Calculated properties

formula, symmetry, system, theory, remark, result
CsCl-type iron monoaluminide, -, "Pt-for-Fe substitution (Pt_{Fe}), 25% Pt doping", AM05+SOC, -, "largest orbital moment on one atom, in size 0.032 μB"
B2 TiRu, Pm-3m, "Mn substituting for Ru, 1 in 16", SevenNet-0 (machine-learned potential), -, substitution energy 0.92 eV
Mo₁₃Nb₃, Amm2, "Mn-for-Mo substitution (Mn_{Mo}) (site 6 of 7), 1 out of 26", OFR2, doubtful: it includes the strain energy of another functional's geometry, substitution energy 0.61 eV
Co₂Sc₂Si, Immm, -, HISS, -, density of states within about 0.2 eV of the Fermi level 0.550 states/eV per atom
SnSc₂As, R-3m, "neutral Sc on the As site (Sc_{As}), supercell of 28 atoms", r²SCAN, -, mean outward shift of the defect site's first shell of neighbours 0.491 Å; largest shift of a host atom 0.533 Å
Ta₂HfTe₆, C2/m, "2D sheet, layer count 1", r²SCAN, -, calculated band gap 0.00 eV
inverse spinel nickel gallate, Imma, -, PBEsol+DMFT, not the ground state, largest lasting moment of a d shell in the paramagnet 1.867 μB; largest instantaneous moment of a d shell 1.902 μB
Pb₇F₁₂Br₂, P-6, "Bi-for-Pb substitution (Bi_{Pb}) (4-fold site), 1 out of 14", r²SCAN, doubtful: the cell's symmetry or starting geometry may have kept it from a lower structure, calculated widest gap near the Fermi level 2.758 eV; calculated gap between filled and empty levels 0.000 eV
Mg4ZnSTeSe3, P1, -, r²SCAN, -, median energy of the optical transitions 6.383 eV; energy of mixing from Mg4ZnSSe4 and Mg4ZnSTe4 in the P1 structure 15.95 meV/atom
CuPrSb₂(100), P4/nmm, film thickness 6.5 Å, GGA-PBEsol, -, net moment 0.52 μB/atom
MgCd3Se4, P-43m, -, r²SCAN, -, hole mass (harmonic mean over directions) 0.332 m_e; energy of mixing from CdSe and MgSe in the F-43m structure 1.774 meV/atom
AlPt₆Mg₅, Immm, "neutral Mg monovacancy (V_{Mg}) (site 1 of 3), supercell of 24 atoms", HSE12, -, density of states within about 0.4 eV of the Fermi level 0.176 states/eV per atom
GaAl2Sb3, P2, "In substituting for Ga, 1 in 4", LDA, doubtful: it includes the strain energy of another functional's geometry, substitution energy 0.13 eV
SrMgPd2, R-3m, "(10-10) surface, 7.8 Å film", GGA-PBEsol, -, work function 3.23 eV
NbS₂F₂, P-1, -, LDA, doubtful: it includes the strain energy of another functional's geometry, energy of formation -2.01 eV/atom
K2VBr6, -, "(111) film, about 12 Å thick (on the ordered crystal's own axes)", HSE06, -, ionization energy 6.80 eV